Computed values

| Compound | Symmetry | Functional | Remark | Mean altermagnetic spin-splitting energy calculated with the HSE06 hybrid functional [eV] |
|---|---|---|---|---|
| CaFeVO5 | C2/c, monoclinic | a study of an altermagnet's splitting in HSE06 (with r²SCAN+U's k-mesh correction) | - | 0.029 |
| TcCl2F2 | I-42m | a study of an altermagnet's splitting in HSE06 (with r²SCAN's k-mesh correction) | from a coarse k-mesh | 0.070 |
| ReP2O7 | R-3, rhombohedral | a test of r²SCAN's magnetic order (no splitting calculated) | - | 0.000 |
| Li2CoOSe | I4/mmm, tetragonal | a study of an altermagnet's splitting in HSE06 (with r²SCAN's k-mesh correction) | - | 0.041 |
| CoCrI4 | Pc, monoclinic | a test of r²SCAN+U+rVV10's magnetic order (no splitting calculated) | - | 0.000 |
| orthorhombic CaMnO3 | - | a study of an altermagnet's splitting in HSE06 (with r²SCAN+U's k-mesh correction) | - | 0.023 |
| CsMo2Br6Cl | I41/amd | a test of r²SCAN+U+rVV10's magnetic order (no splitting calculated) | - | 0.000 |
| LiPdF4 | I41md, tetragonal | a study of an altermagnet's splitting in HSE06 (with r²SCAN's k-mesh correction) | - | 0.016 |